Calculated properties

Formula	Space group	Case	Functional	Remark	Result
AsMg₂P₃Si₂	C2, #5	-	DFT-r2SCAN	-	min. optical phonon freq. at Γ (imag. as negative) 113.8 cm^-1; mean clamped-ion dielectric constant 7.965; directionally averaged long-wavelength refractive index 2.822
SnHfF6	Fm-3m	-	DFT-r2SCAN	-	ΔHf -3.4 eV atom⁻¹
CaMgO₂	P4/nmm, #129	-	DFT-PBEsol	-	ΔHf -2.7 eV atom⁻¹
Al₅Bi₂PSb₂	R3m, #160	-	HISS	-	cell volume per atom 28 Å³/atom
PtS₂SeSnTe	C2/m, #12	-2.4% [010] uniaxial strain	r2SCAN+D3(BJ)	-	min. optical phonon freq. at Γ (imag. as negative) 69.49 cm^-1
As₂GaIn₂Sb	P3̄m1, #164	-	DFT-PBEsol	-	ρλ product along [001] 12.81 10⁻¹⁶ Ω m²
GeNbPd	P6̄m2, #187	-	SCAN	doubtful	⟨vF⟩ 3.372 10⁵ m/s
Sn3GeS2Se6	P3m1	-	MACE-MPA-0+D3(BJ) (machine-learned potential)	-	ΔHf -0.4 eV atom⁻¹
CrNi₄	I4/m, #87	-	PET-OMat-S (machine-learned potential)	-	min. optical phonon freq. at Γ (imag. as negative) 201.2 cm^-1
AgAlBaMg₂	I4mm, #107	-	r2SCAN+SOC	-	cell volume per atom 27 Å³/atom
Ge2Si	I41/amd	-	GFN1-xTB (tight binding)	-	cell volume per atom 24 Å³/atom
B₃Mo	C2/m, #12	-	PET-OMat-S (machine-learned potential)	-	min. optical phonon freq. at Γ (imag. as negative) 195.2 cm^-1
In₂La₃	I4/mmm, #139	-	MS0	-	ΔHf -0.5 eV atom⁻¹
MgCd3S2Se2	Fmm2	-	r2SCAN+D4	-	mean clamped-ion dielectric constant 5.340; directionally averaged long-wavelength refractive index 2.311
Al₅InP₆	C222, #21	-	DFT (LDA)	doubtful: it includes the strain energy of another functional's geometry	ΔHf -0.5 eV atom⁻¹
YSi2	P6/mmm	+3.6% uniaxial strain along [1-100]	AM05	-	D(E) averaged from about 0.2 eV below to about 0.2 eV above EF 0.485 states/eV per atom; ⟨vF⟩ 7.168 10⁵ m/s
Ba₂Sb₂Sr	P3̄m1, #164	-	DFT-PBEsol	without LO-TO splitting	top zone-centre optical mode 120 cm^-1
CdSe₂Sn₂Te	P3m1, #156	+1.5% (0001) biaxial strain	PET-MAD-S 1.6 (machine-learned potential)	-	cell volume per atom 28 Å³/atom
Pd₅Ti₃	P4/mmm, #123	+1.6% (110) biaxial strain	DFT-r2SCAN	-	cell volume per atom 16 Å³/atom
KRhTe₂	R3̄m, #166	-	PBEsol0	-	cell volume per atom 27 Å³/atom
Ti2RuSi2	Immm	+0.8% biaxial strain in the (001) plane	TM	-	cell volume per atom 15 Å³/atom
Ge₂NbTaZr₂	Immm, #71	+3% (001) biaxial strain	r2SCAN+SOC	-	cell volume per atom 19 Å³/atom
Hf3C	Immm	on the lattice of Ti3C	DFT-HSE06	-	calculated bandgap energy 0.0 eV
BrCdClO₂Sr₂	I4mm, #107	-	r2SCAN+D3(BJ)	-	me* 0.33 m₀